According to r2SCAN+rVV10, ZnSeO<sub>4</sub> (zinc selenate) in I4<sub>1</sub>/a has a density ρ of 5.058 g cm⁻³, a mean NN distance of 1.711 Å, an a of 4.469 Å and a mean distance d<sub>avg</sub> of the 4 nearest atoms from the Se site of 1.654 Å.
According to r²SCAN, AlAg in Pmmn has a density ρ of 6.846 g cm⁻³, a mean NN distance of 2.700 Å, an a of 3.042 Å, a b-axis lattice constant of 3.924 Å, a unit cell dimension c of 5.479 Å and a mean distance d<sub>avg</sub> of the 11 nearest atoms from the Ag site of 2.846 Å.
At the PBEsol level, ordered K<sub>0.25</sub>Na<sub>0.25</sub>Li<sub>0.5</sub>BeSb in C2/m shows a density ρ of 4.052 g cm⁻³, a mean NN distance of 2.651 Å, an a of 17.98 Å, a b-axis lattice constant of 4.144 Å, a unit cell dimension c of 7.176 Å and an angle β between the conventional lattice vectors a and c of 113.3 °.
At the HSE06 level, BaZrF<sub>6</sub> (barium fluorozirconate) in Fm-3m shows a density ρ of 2.905 g cm⁻³, a mean NN distance of 2.087 Å and an a of 9.217 Å.
At the r²SCAN level, ordered GaSe<sub>0.75</sub>S<sub>1.25</sub> in P1 shows a density ρ of 3.880 g cm⁻³, a mean NN distance of 2.269 Å, an a of 6.502 Å, a b-axis lattice constant of 7.328 Å, a unit cell dimension c of 7.499 Å and a mean separation ⟨d⟩ between selenium and its 2 closest neighbors of 2.340 Å.
According to r²SCAN, Nb<sub>2</sub>TaSi<sub>3</sub>C<sub>6</sub> in P3m1 has a density ρ of 5.914 g cm⁻³, a mean NN distance of 1.962 Å, an a of 3.204 Å, a unit cell dimension c of 16.52 Å and a mean distance d<sub>avg</sub> of the 4 nearest atoms from the Nb site of 2.078 Å.
According to r²SCAN, Ga<sub>3</sub>BAsBi<sub>3</sub> in Cm has a density ρ of 7.239 g cm⁻³, a mean NN distance of 2.372 Å, an a of 8.426 Å, a b-axis lattice constant of 8.484 Å, a unit cell dimension c of 7.220 Å and an angle β between the conventional lattice vectors a and c of 125.0 °.
According to HSE06, B3AlN4 in Cm has a density ρ of 3.292 g cm⁻³, a mean NN distance of 1.576 Å, an a of 9.552 Å, a b-axis lattice constant of 2.653 Å, a unit cell dimension c of 4.648 Å and an angle β between the conventional lattice vectors a and c of 98.59 °.